First-principles data

When a tetragonal Mg$_{3}$ZnIn$_{2}$(110) slab (No. 123) (film thickness 8.9 Å) is calculated with WC (remark: doubtful: it includes the strain energy of another functional's geometry), the surface energy is 0.79 J/m2.
When the (010) surface of Mg5CdS6 (C2/m) (11.1 Å film) is calculated with PBEsol, the surface energy is 0.97 J/m2.
When an orthorhombic TiTa(100) slab (No. 65) (film thickness 6.9 Å) is calculated with r²SCAN (remark: doubtful: the cells may differ in a second way, such as a distortion that only some of them made, so their differences needn't come from the stated change), the surface energy is 2.26 J/m2.
We ran PBEsol on a rhombohedral BaAgZn$_{2}$(11$\bar{2}$0) slab (No. 160) (film thickness 4.5 Å) and found that its surface energy is 0.73 J/m2.
We ran HSE06 on a trigonal Pt$_{3}$CuAl$_{6}$(11$\bar{2}$0) slab (No. 156) (film thickness 4.2 Å) (remark: doubtful: it includes the strain energy of another functional's geometry) and found that its surface energy is 1.50 J/m2.
We ran PBEsol on the (110) surface of MnFe8 (I4/mmm) (17.7 Å film) and found that its surface energy is 2.95 J/m2.
We ran PBEsol on a tetragonal Mg$_{2}$HgZn$_{2}$Se$_{5}$(100) slab (No. 119) (film thickness 8.3 Å) and found that its surface energy is 0.38 J/m2.
We ran PBEsol on a monoclinic V$_{3}$Rh$_{7}$(100) slab (No. 12) (film thickness 13.3 Å) and found that its surface energy is 2.81 J/m2.
When the (001) surface of Rh4Pd (Immm) (6.7 Å film) is calculated with PBEsol, the surface energy is 2.85 J/m2.
When a tetragonal Ni$_{8}$Al(001) slab (No. 139) (film thickness 5.2 Å) is calculated with HSE06 (remark: doubtful: it includes the strain energy of another functional's geometry), the surface energy is 1.71 J/m2.
We ran vdW-DF3-opt1 on a monoclinic Ta$_{4}$Mo$_{3}$(100) slab (No. 12) (film thickness 5.1 Å) (remark: doubtful: it includes the strain energy of another functional's geometry) and found that its surface energy is 3.17 J/m2.
When a rhombohedral RbAu$_{3}$Si(11$\bar{2}$0) slab (No. 160) (film thickness 10.2 Å) is calculated with PBEsol, the surface energy is 0.60 J/m2.
We ran vdW-DF3-opt2 on the (001) surface of WPd12 (Im-3) (3.7 Å film) (remark: doubtful: it includes the strain energy of another functional's geometry) and found that its surface energy is 2.06 J/m2.
We ran PBEsol on the (100) surface of Ti5Si (Cmmm) (5.9 Å film) and found that its surface energy is 1.89 J/m2.
When a tetragonal Ta$_{3}$Mo$_{5}$(100) slab (No. 107) (film thickness 6.7 Å) is calculated with r²SCAN, the surface energy is 3.08 J/m2.
When an orthorhombic Ba$_{2}$SnBi$_{2}$(100) slab (No. 36) (film thickness 9.4 Å) is calculated with r²SCAN, the surface energy is 0.49 J/m2.
When the (11-20) surface of Pt2SnBi (P-6m2) (6.4 Å film) is calculated with HSE12s (remark: doubtful: it includes the strain energy of another functional's geometry), the surface energy is 0.89 J/m2.
We ran HSE06 on a trigonal AuCu$_{2}$Sn$_{3}$(10$\bar{1}$0) slab (No. 164) (film thickness 10.9 Å) (remark: doubtful: it includes the strain energy of another functional's geometry) and found that its surface energy is 0.79 J/m2.
When a tetragonal PdGaAl(100) slab (No. 107) (film thickness 6.7 Å) is calculated with HSE06 (remark: doubtful: it includes the strain energy of another functional's geometry), the surface energy is 1.16 J/m2.
We ran HSE06 on a monoclinic CuBiO$_{3}$(001) slab (No. 14) (film thickness 4.2 Å) and found that its surface energy is 0.27 J/m2.
When a rhombohedral LaPt$_{4}$CuGa$_{2}$(11$\bar{2}$0) slab (No. 166) (film thickness 4.2 Å) is calculated with HSE06 (remark: doubtful: it includes the strain energy of another functional's geometry), the surface energy is 1.30 J/m2.
We ran SOGGA on the (010) surface of NaMn3O6 (C2/m) (8.4 Å film) (remark: doubtful: it includes the strain energy of another functional's geometry) and found that its surface energy is 1.26 J/m2.
We ran BLYP on the (110) surface of YbPdBi (F-43m) (9.4 Å film) (remark: doubtful: it includes the strain energy of another functional's geometry) and found that its surface energy is 0.44 J/m2.
We ran MS0 on an orthorhombic Sc$_{2}$S$_{3}$(001) slab (No. 70) (film thickness 21.8 Å) (remark: doubtful: it includes the strain energy of another functional's geometry) and found that its surface energy is 0.58 J/m2.